non-crystalline ZrSiO4, reaction Zr-O + NH3 → Zr-NH2 + H-O of one molecule with one Zr-O bond, representative Zr–O bond of 2.24 Å, attacked Zr 6-coordinated by O, leaving O bonded to 1 Si and 2 Zr at 106° and 129° to the bond, product state; r2SCAN+rVV10 (remark: a learned potential made the glass; other bonds change too; the attacked bond doesn't fully break); distance of the departing oxygen atom from the attacked zirconium atom: 2.49 angstrom; r(Zr_attacked–N_molecule): 2.32 angstrom; internuclear distance r from the transferred H to the N of the attacking molecule: 3.33 angstrom; O(leaving)–H(transferred) distance: 1.01 angstrom
an extra Ag atom in amorphous La2Si2O7, charge -1, mean over cells' lowest sites; DFT (r2SCAN) (remark: a learned potential made the glass); atoms-in-molecules (AIM) charge on Ag: -0.24 e; spin moment of the whole cell (N↑ − N↓): 0.0 Bohr magnetons
OH-containing amorphous SiO2 (OH/Si molar ratio 1/6, cell composition Si36O75H6), reaction Si-O + HBr → Si-Br + H-O of one molecule with one Si-O bond, attack on Si bonded to 4 O, cleaving one typical 1.61 Å bond to O that bridges 2 Si at 156°; rev-vdW-DF2 on r2SCAN+rVV10 geometries (remark: barely checked against measurements; the glass is a bond-switching model; probably about 0.2 eV too low, to judge by coupled cluster on molecules); E_TS (vs. free gas + empty glass): 1.86 eV; barrier height from the molecule's lowest-energy configuration adjacent to the bond: 1.86 eV
W diffusion along the (21-31) twin boundary in hcp Ru; DFT (PBEsol) (remark: the same calculation in r2SCAN missed its lab check); solute segregation energy from the preferred site in bulk ruthenium (negative for binding): -0.27 eV
w-Al0.67Sc0.33N(0001) capacitor (Mo(110) electrodes, shorted, V = 0), 8 cation planes thick, ordered alloy with zigzag chains of the rarer cation, bcc Mo strained to fit the film, abrupt single-domain model, with Hf in place of all the outermost cations at its top interface, polarized away from the top interface; TASK on r2SCAN+rVV10 geometries (remark: the same calculation in HSE06 missed its lab check); n-type Schottky barrier with polarisation pointing away from the interface: 1.23 eV; E_C − E_F at the interface that the polarisation points towards: 1.79 eV; hole barrier Φ_h at the interface with negative bound polarization charge: 2.73 eV; p-type SBH (polarization into the interface): 2.17 eV
H loss from SiH2Cl2* to give SiHCl2* and H* on the Si-terminated (10-12) facet of TaSi2 already carrying 6.5 I adatoms per nm², in-plane cell area 1.53 nm²; harmonic transition-state theory on r2SCAN+rVV10//rev-vdW-DF2 (remark: the same calculation in rev-vdW-DF2 missed its lab check on clean surfaces' barriers; the barrier may be too high, as the path starts above the reactants' lowest state; the layer rearranges into a higher form than its reference, and a lower one may exist; the search may have missed a lower arrangement of the layer); log10 of the probability of reaction per impinging gas molecule at 300 °C, provided the layer does not block it: -26.1
Ta2N [P-31m, no. 162], bound B–vacancy pair, with the vacancy on the Ta site,, B coordination: 5 Ta + 2 N, incl. E_f(V_Ta) vs. elemental Ta, B source: B2H6, H2 released; PBEsol on rescaled r2SCAN geometries (remark: not checked against measurements; a site further from the vacancy may bind it more); E_sol (no ZPE): 2.93 eV; energy of solution corrected for zero-point vibrations using r2SCAN frequencies: 2.61 eV
ordered Hf0.5Zr0.5O2 [Pc, no. 7], Co-for-Hf substitution, polar orthorhombic phase, Hf and Zr in alternate (001) planes, charge -1, spin 2, about C1 symmetry, nucleus: Hf with 7 O at 2.02 to 2.31 Å, 3.7 Å from the atom with the most spin; hybrid DFT (HSE06); ∫(ρ↑ − ρ↓) dV over the atom's Voronoi cell: 0.004 electrons; integrated p spin density inside the atomic PAW sphere: 0.001 electrons; d contribution to the site's PAW-sphere spin magnetisation: 0.002 electrons
AlAs, C–H complex (C_As–H_i), charge -2, atom: C with 4 Al at 1.97 to 2.02 Å, part of the defect; PBEsol ΔSCF on r2SCAN geometries (remark: such values missed their lab check; one k-point can split like atoms by about 0.3 eV); C 1s core-level shift with respect to C_As in the -1 charge state: -0.70 eV
monoclinic HfO2, Mg–Li complex (Mg_Hf–Li_i), charge-state-specific ground-state geometry; hybrid DFT (HSE06) (remark: not checked against measurements); P_min (q = -1, E_F at VBM), lowest principal value of the elastic dipole tensor P_ij (P > 0 for expansion): -3.2 eV; intermediate principal value of the force dipole tensor (elastic dipole, positive for dilation of the crystal) in the -1 charge state, E_F at the valence band top: -0.1 eV; maximum eigenvalue of the elastic dipole tensor P_ij for q = -1 and E_F = E_VBM (positive = expansive): 6.7 eV
solid In2(hmds)4Cl2, molecular crystal, SG P-1, 2 f.u./primitive cell; rev-vdW-DF2; mean In-Cl bond length: 2.594 angstrom; mean In-N bond length: 2.069 angstrom; shortest nonbonded H...H distance between molecules: 1.99 angstrom; shortest intermolecular d(C···H): 2.85 angstrom; shortest intermolecular d(Cl···H): 2.93 angstrom
dissociative attachment process e + TiCl3(O2CH) → Cl + TiCl2(O2CH)⁻ in the gas phase; CCSD(T)//ωB97X-D3(BJ) (remark: not checked against measurements; a large triples correction); 0 K thermochemical threshold energy: 1.92 eV
a-InGaZnO (In:Ga:Zn = 5:1:3), O atom (of a hydroxyl; neighbours Zn at 2.10 Å (which has 5 O), In at 2.16 Å (6 O), In at 2.23 Å (5 O); H at 0.977 Å; 0.98 Å from the defect) at interstitial H (charge +1; as a hydroxyl; nearest metals Zn at 2.4 Å, Zn at 2.5 Å, Zn at 2.5 Å, In at 2.6 Å and In at 2.7 Å); r2SCAN with half a core hole (remark: such values missed their lab check; a learned potential made the glass; the structure isn't a minimum in HSE06; includes a lasting rearrangement of the glass); defect-induced shift of the same atom's O K-edge onset: 1.95 eV; O K-edge XAS spectral centroid relative to that of the same atom in the absence of the defect: 1.28 eV
otherwise H-covered Si(001)-2×1, band of the antisymmetric Si-H stretch of SiH3 bonded to Ge (2 modes per cell) at the reacting site after the step SiH3CH3(g) → SiH3* + CH3* (at the two atoms of one dimer (bare Si and bare Ge)), 2.4 nm² cell; DFT (PBEsol) (remark: the product may have lower forms); average length of the bonds undergoing the stretching vibration: 1.499 angstrom
gallium zinc oxide (amorphous, 1 Ga per 1 Zn), Zn atom (bonded to 3 O and 1 H; to 4 O without the defect; 1.75 Å from the defect) at interstitial H (charge -1; as H on metal; nearest metals Ga at 1.6 Å, Zn at 1.7 Å, Zn at 2.7 Å, Ga at 2.7 Å and Ga at 3.2 Å); DFT (r2SCAN) (remark: not checked against measurements; a learned potential made the glass; usually not the lowest form at this charge; includes a lasting rearrangement of the glass; without the cell's charged background, about 0.2 eV higher per unit of positive charge; with the core hole its sign may differ); Zn 1s XPS binding energy shift (initial-state approximation) referenced to the mean of all Zn sites in the defect-free film: 0.34 eV; initial-state Zn 1s core-level shift (CLS) from the same atom's binding energy in the pristine structure: 0.31 eV
reaction of [Te(HO2)(OH)3(H2O)] with H2O2 in water to give [Te(HO2)2(OH)2(H2O)] and H2O, ligand, in any protonation state: peroxide; r2SCAN-D4/SMD//B3LYP-D4 with 12 explicit outer waters (remark: not checked against measurements, and ωB97M-V/SMD's mean absolute error on binding constants is 2.5 log units); log10 equilibrium constant (25 °C): 1.7
indium zinc oxide (amorphous, 1 In per 2 Zn), O atom (of a hydroxyl; neighbours Zn at 1.99 Å (which has 4 O), Zn at 2.00 Å (4 O), Zn at 2.15 Å (4 O); H at 0.987 Å; 0.99 Å from the defect) at interstitial H (charge +1; as a hydroxyl; nearest metals Zn at 2.3 Å, Zn at 2.5 Å, Zn at 2.5 Å, In at 2.6 Å and Zn at 2.7 Å), spectral broadening 1 eV, measured ZnO peak used as the energy calibration standard; LAK with a full core hole on r2SCAN geometries (remark: not checked against measurements; a learned potential made the glass); X-ray absorption cross-section σ at O K-edge peak 1 of 4: 1.00 Mb; O K-edge absorption cross section at the 2nd of 4 peaks: 1.12 Mb; O K-edge absorption cross section at the 3rd of 4 peaks: 0.50 Mb; maximum cross-section of the 4th of 4 peaks in the O K-edge absorption spectrum: 0.47 Mb
β-Si3N4, Sc-for-Si substitution, charge 0, spin 1/2, about Cs symmetry, nucleus: Sc with 4 N at 1.97 to 2.06 Å, part of the defect, 2.06 Å from the atom with the most spin; hybrid DFT (HSE06) (remark: transition-metal guests' couplings missed their lab check); isotropic ⁴⁵Sc hyperfine coupling constant A_iso: -19.0 MHz; ⁴⁵Sc dipolar hyperfine coupling constant T (A_∥ = a_iso + 2T): 2.62 MHz
amorphous In-Ga-Zn oxide (In:Ga:Zn = 4:1:1), O atom (bonded to 3 In; 3.14 Å from the defect) at interstitial H (charge -1; as a hydroxyl; nearest metals Zn at 2.3 Å, In at 2.6 Å, In at 2.6 Å, Zn at 2.9 Å and In at 3.0 Å); DFT (r2SCAN) (remark: such values missed their lab check; a learned potential made the glass; it may ionize in a larger cell; metals trap two of the electrons, and in HSE06 such forms are almost never as stable as charge +1); ¹⁷O quadrupole coupling constant (C_Q): 4.43 MHz; asymmetry η_Q of the quadrupole coupling tensor: 0.28
gaseous Si(SiH3), name: (silyl)silicon; binary-encounter-Bethe (BEB) theory on G0W0 levels//ωB97X-D3(BJ) (remark: this method missed its lab check); maximum total EI cross section: 9.44 Å²
5-atom Nb cluster on α-cristobalite SiO2(101) with 4.9 F per 100 Å²; r2SCAN+rVV10 (remark: this method missed its lab check; reactions weren't searched for, so a lower one may exist); energy of the surface-bond-breaking configuration relative to the lowest-energy intact configuration: -1.06 eV
oxygen-vacancy–hydrogen complex near the interface of o-HfO2(100) grown on a-SiO2, in orthorhombic HfO2, 0.3 Å from interface 1; DFT (r2SCAN) (remark: one site in one model; a metastable level in HSE06; the passivant doesn't stay bonded at the defect; its depth differs with its charge; the same calculation in HSE06 missed its lab check); CTL (+3/+2) relative to the o-HfO2 VBM: 4.19 eV; CTL (+2/+1) relative to the o-HfO2 VBM: 0.96 eV; CTL (+1/0) relative to the o-HfO2 VBM: 4.12 eV
Rh(acac)(cod) adsorbed on Rh(100), acac: acetylacetonate, cod: 1,5-cyclooctadiene; rev-vdW-DF2 (remark: some starts fell apart, so it may be short-lived); shortest adsorbate-surface Rh-Rh bond length: 2.76 angstrom; d_min(C–Rh), adsorbate C to surface Rh: 2.13 angstrom; d_min(O–Rh), adsorbate O to surface Rh: 2.05 angstrom; d_min(H–Rh), adsorbate H to surface Rh: 1.90 angstrom; longest carbon-carbon bond length in the adsorbate: 1.54 angstrom; longest intra-adsorbate Rh-O bond length: 2.29 angstrom
BAs (F-43m) with 3.12% of the B atoms replaced by Zn (1.1×10²¹ cm⁻³), periodic dopants in charge state q = 0, undoped lattice parameters from r2SCAN, w/o SOC; TASK on r2SCAN geometries (remark: the same calculation in HSE06 missed its lab check); computed E_g(doped) − E_g(undoped), taken between host-like band edges: -0.167 eV